DFT results

Formula; System; Functional; Remark; Grain boundary expansion relative to the clean boundary, measured along the boundary normal [Å]
O interstitial at the (101) twin boundary of MnP-type NiSi; 0.99 solute atoms per nm²; r2SCAN; a lower structure may exist; 0.09